Zn2GeS4(101) slab (No. 121) by r2SCAN → surface energy γ 0.38 J/m^2
Sr7Pb3N2 (Cmmm), (010) surface by r2SCAN → surface energy γ 0.64 J/m^2
AgGe2As3(001) slab (No. 9) by r2SCAN → surface energy γ 0.52 J/m^2
CdSr2P2(011) slab (No. 36) by r2SCAN → surface energy γ 0.78 J/m^2